Calculated properties

At the DFT (r2SCAN) level, the (010) face of YBiO3 in Pnma (top layer a half-occupied layer of BiO, then O) shows an E_surf of 0.80 J m-2. At the r2SCAN+rVV10 with HSE06 band edges level, interstitial H in wurtzite AlSb in P63mc shows a (+/−) charge transition level above the VBM of 0.42 eV and a (+/−) charge transition level below the CBM of 1.22 eV. At the r2SCAN+rVV10 with HSE06 band edges level, N incorporated on the O sublattice (N_O) in Au(SeO3)Cl in P-1 (2i site, fractional coordinates 0.09, 0.0, 0.68, in equilibrium with the competing phases the host would decompose into) shows a defect formation energy ΔHD,q (q = +1, EF = EV) of 3.93 eV, a defect formation energy ΔHD,q (q = 0, EF = EV) of 4.01 eV and a defect formation energy ΔHD,q (q = -1, EF = EV) of 6.18 eV. According to r2SCAN+rVV10, ReSeS in P-1 has a monolayer EA of 4.39 eV, an overall nucleus-to-nucleus thickness of the 2D sheet of 3.48 Å, a layer strain upon isolation from the bulk of 0.0 %, a centre-to-centre layer separation in the crystal of 6.25 Å and a shortest interlayer contact of 3.54 Å. According to r2SCAN with HSE06 band edges, a Zn-on-Cu antisite defect (Zn_Cu) in Cu4CdZnSn2S8 in P-42m (at the chemical potential limit most favorable to the defect) has a defect formation energy ΔHD,q (q = +1, EF = EV) of -0.25 eV, a defect formation energy ΔHD,q (q = 0, EF = EV) of 0.87 eV and a defect formation energy ΔHD,q (q = -1, EF = EV) of 2.42 eV. At the DFT (r2SCAN) level, the (110) face of Sc8As4Se3 in C2/m (top layer 3 Sc (out of 4 Sc), then As2Se2 and, on the other side, top layer Sc (out of 4 Sc), then As2Se, 4 Sc and As2Se2) shows a mean surface excess energy per unit area of 1.37 J m-2 and a half the trace of the mean surface stress tensor (tensile positive) of -0.5 N/m. At the r2SCAN with HSE06 band edges level, the O vacancy (V_O) in Fr3Lu(PO4)2 in P-3m1 (Wyckoff 2d, x = 1/3, y = 2/3, z = 0.87) (remark: further charges may be stable) shows a (2+/+) charge transition level above the VBM of 1.64 eV, a (2+/+) charge transition level below the CBM of 4.45 eV, a (+/0) charge transition level above the VBM of 2.87 eV and a (+/0) charge transition level below the CBM of 3.22 eV. According to hybrid DFT (HSE06), the In-Al pair (In_Zn–Al_Zn) in zinc-blende ZnSe has a complex binding energy for Al_Zn^{•} + In_Zn^{•} ⇌ (Al_Zn–In_Zn)^{••} (positive = bound) of -0.38 eV and a complex binding energy for Al_Zn^{•} + In_Zn^{•} + 2 e⁻ ⇌ (Al_Zn–In_Zn)^{×} (positive = bound) of 0.07 eV. According to r2SCAN with HSE06 band edges, interstitial Ca in CaZnO2 in Pna21 (in the growth that favours it most) (remark: further charges may be stable) has a defect formation energy ΔHD,q (q = +2, EF = EV) of -2.23 eV. According to hybrid DFT (HSE06), the Fe interstitial (Fe_i) in anatase (TiO2) (remark: further charges may be stable) has a zero-phonon line for electron capture in charge state +4 of 2.44 eV, a relaxation energy for electron capture in charge state +4 of 1.11 eV, an average phonon energy for electron capture in charge state +4 of 86 meV, a lower limit of the Huang-Rhys parameter for electron capture at q = +4 of 12.8, a classical nonradiative multiphonon (NMP) barrier for electron capture in charge state +4 of 0.40 eV and a PL band maximum ħω_max for radiative capture of a CBM electron in charge state +4 of 1.33 eV. At the r2SCAN+rVV10 level, the (010) face of C10H12Br4N2Pb in C2/m (top layer 2 H, then 2 C, C2H2, 2 C and N2H2Br2) shows an E_surf of 0.23 J m-2. At the r2SCAN+rVV10 level, the (001) face of ZnInGaTe3S in P1 (top layer a half-occupied layer of Ga, then Te, from the bulk band edges) shows a CBM depth below vacuum of 4.34 eV. At the r2SCAN+rVV10 with HSE06 band edges level, As incorporated on the S sublattice (As_S) in SrS3 in Aea2 (position 4a, x/a = 0, y/b = 0, z/c = 0.46) (remark: further charges may be stable) shows a zero-phonon line for electron capture in charge state 0 of 1.12 eV, a relaxation energy for electron capture in charge state 0 of 0.40 eV, an average phonon energy for electron capture in charge state 0 of 24 meV, a lower limit of the Huang-Rhys parameter for electron capture at q = 0 of 16.4, a classical nonradiative multiphonon (NMP) barrier for electron capture in charge state 0 of 0.32 eV and a PL band maximum ħω_max for radiative capture of a CBM electron in charge state 0 of 0.72 eV. At the r2SCAN with HSE06 band edges level, Ge on P's site in β-RuP4 in P-1 (site 2i at 0.21 0.7 0.88, in the growth that favours it most) shows a defect formation energy ΔHD,q (q = 0, EF = EV) of 1.67 eV and a defect formation energy ΔHD,q (q = -1, EF = EV) of 1.85 eV. When SnS (Pnma) is measured, the ionisation energy is 4.71 eV (single crystal, 300 K, XPS). At the r2SCAN+rVV10 level, the (010) face of SnS in Cmcm (top layer Sn, then S, from the bulk band edges) shows an IP of 4.89 eV. According to DFT (r2SCAN), the (010) surface of Mo2C in Pbcn (ending in Mo2C over Mo2C) has a scalar surface stress ½ Tr f (positive if tensile) of 0.1 N/m. At the hybrid DFT (HSE06) level, the (0001) face of YScO3 in R-3 (top layer Sc, then 3 O, from the bulk band edges) shows a CBM depth below vacuum of -1.34 eV. At the DFT (r2SCAN) level, Zn2Ti3O8 in C2/m shows a heat of formation of -2.77 eV atom⁻¹. At the DFT (r2SCAN) level, the (001) surface of PtS in P42/m (ending in half a plane of Pt over 2 S) shows a work function of 5.82 eV. At the r2SCAN with HSE06 band edges level, Li on Ca's site in Ca2Al2O5 in Ima2 (remark: further charges may be stable) shows a spectral width of the emission at T = 300 K (e⁻ capture, initial q = 0) of 0.71 eV. According to r2SCAN with HSE06 band edges, the Sr vacancy (V_Sr) in Sr(NO3)2 in Pa-3 (μi fixed by the host's decomposition phases) has a defect formation energy ΔHD,q (q = +1, EF = EV) of 5.30 eV, a defect formation energy ΔHD,q (q = 0, EF = EV) of 6.38 eV, a defect formation energy ΔHD,q (q = -1, EF = EV) of 7.55 eV and a defect formation energy ΔHD,q (q = -2, EF = EV) of 11.04 eV. According to DFT (r2SCAN), the (001) face of BaMoO4 in C2/m (top layer O (out of BaO3), then O, from the bulk band edges) has a CBM depth below vacuum of 3.56 eV. According to DFT (r2SCAN), the (101) surface of VRhZn in P4/nmm (ending in half a plane of Rh over VZn) has a work function of 4.29 eV. At the DFT (r2SCAN) level, a substitutionally disordered alloy of Lu2Ru1.5Sn0.5O7 in Fd-3m shows a mean absolute spin magnetic moment within Ru atomic spheres of 1.19 μ_B. At the r2SCAN+rVV10 with HSE06 band edges level, F incorporated on the Se sublattice (F_Se) in rock-salt SrSe in Fm-3m (at the chemical potential limit most favorable to the defect) (remark: further charges may be stable) shows a defect formation energy ΔHD,q (q = +1, EF = EV) of -1.56 eV and a defect formation energy ΔHD,q (q = -1, EF = EV) of 4.65 eV. At the DFT (r2SCAN) level, the (001) face of Mg2CrIr5B2 in P4/mbm (top layer 5 Ir, then Mg2CrB2) shows a work function of 4.70 eV. According to r2SCAN with HSE06 band edges, O vacancy in orthorhombic Y2W3O12 in Pbcn (site 8d at 0.24 0.18 0.48, in the growth that favours it most) has a formation energy with the Fermi level at midgap of 2.06 eV. According to hybrid DFT (HSE06), diffusion of interstitial S in bixbyite Y2O3 (-2 charge state) (remark: In r2SCAN a form with the displaced host atom further from the guest, or the host further rearranged, lies up to 1.1 eV below the lowest compact form) has a migration barrier for 3D percolation of 1.64 eV. According to r2SCAN+U, the neutral O vacancy (V_O) in brownmillerite Sr2Co2O5 in Ima2 (O-rich growth conditions, 8c site at fractional coordinates (0.0, 0.75, 0.25)) has a defect formation energy (no ionic relaxation) of 2.63 eV and a Δμ_tot of -1.7 μ_B. At the DFT (r2SCAN) level, the (110) face of Ruddlesden–Popper Sr3Ru2O7 in Ccce (top layer O (out of SrO2), then SrO (out of SrO2) and O) shows a scalar surface stress ½ Tr f (positive if tensile) of 0.9 N/m. According to r2SCAN+rVV10, PdS2O6F2 in P-3 has an energy per unit area required to peel a layer from the bulk of 12.1 meV Å⁻², an exfoliation energy of 24 meV/atom, a monolayer ionization energy of 7.30 eV and a monolayer EA of 5.36 eV. According to DFT (r2SCAN), the (01-12) surface of Ti5Si2C3 in R-3m (ending in Si over Ti, Ti, C and TiC) has a scalar surface stress ½ Tr f (positive if tensile) of 1.9 N/m.